Computed values

r2SCAN gives Si: the Si(001) surface with 1 B, 4 P and 1 H added, structure 01337e an E − E_initial of -0.62 eV.